Simulation summary

DFT (LDA) gives the (010) surface of GeSi2N4 (P21/m) (7.4 Å film) (remark: doubtful: it includes the strain energy of another functional's geometry) a surface energy σ of 2.83 J/m². DFT-PBEsol predicts that the (1 1 0) surface plane of half-Heusler FeSbTi (8.3 Å film) has a surface energy σ of 1.69 J/m². DFT-PBEsol predicts that the (100) surface of SnSb (Pmna) (12.0 Å film) has a surface energy σ of 0.40 J/m². DFT-PBE gives the (1 0 0) surface plane of titanium orthosilicate (C2/m) (4.4 Å film) (remark: doubtful: it includes the strain energy of another functional's geometry) a surface energy σ of 1.01 J/m². DFT-PBEsol predicts that the (0001) surface plane of hexagonal germanium(IV) oxide (11.4 Å film) has a surface energy σ of 0.59 J/m². DFT-PBE predicts that the (1 1 0) surface plane of zinc monoxide (F-43m) (9.8 Å film) has a surface energy σ of 0.87 J/m². DFT-PBE gives the (11-20) surface plane of CdInO4Sc (R3m) (8.5 Å film) (remark: doubtful: it includes the strain energy of another functional's geometry) a surface energy σ of 1.02 J/m². DFT (LDA) predicts that the (1 1 0) surface plane of Al4OsRu (C2/m) (5.9 Å film) (remark: doubtful: it includes the strain energy of another functional's geometry) has a surface energy σ of 2.62 J/m². DFT-PBE predicts that the (11-20) surface plane of CsFLaN (R3m) (7.7 Å film) has a surface energy σ of 0.46 J/m². PET-OMAD-S (machine-learned potential) gives the (0 1 0) surface plane of O4VW (Cmmm) (10.1 Å film) a surface energy σ of 1.09 J/m². SevenNet-l3i5 (machine-learned potential) predicts that the (10-10) surface plane of ordered Mg0.5Zn0.5O (R-3m) (5.2 Å film) has a surface energy σ of 1.44 J/m². DFT-PBE predicts that the (11-20) surface plane of BiIn2 (P6_3/mmc) (11.0 Å film) has a surface energy σ of 0.31 J/m². DFT-PBEsol predicts that the (1 1 0) surface plane of MoTi (Pm-3m) (6.6 Å film) has a surface energy σ of 2.33 J/m². DFT-PBEsol predicts that the (110) surface of Pb2TeSe (Pmc21) (9.6 Å film) has a surface energy σ of 0.20 J/m². DFT-PBEsol gives the (11-20) surface plane of ClMg2P (P-6m2) (9.0 Å film) a surface energy σ of 0.20 J/m². PET-OMAD-S+D3(BJ) (machine-learned potential) predicts that the (11-20) surface plane of ordered Cs0.5Rb0.5H (R-3m) (8.8 Å film) has a surface energy σ of 0.37 J/m².